First-principles data

Task: estimate the r²SCAN result for Li3Ni2Ga3 [R-3m].
Answer: average volume per atom 13 Å^3/atom